First-principles data

NbTa<sub>2</sub>TiC<sub>4</sub> (space group #99), substitutional scandium on the tantalum site (site 1 of 2), 1 out of 8 by AM05 → DOS near E<sub>F</sub> (about ±0.4 eV) 0.297 states/eV per atom